When Rh2SiAs in Pmc21 is calculated with DFT (r2SCAN), the bulk modulus is 190 GPa.
We ran hybrid DFT (HSE06) on BaH2I in Amm2 and found that its calculated band gap is 4.06 eV.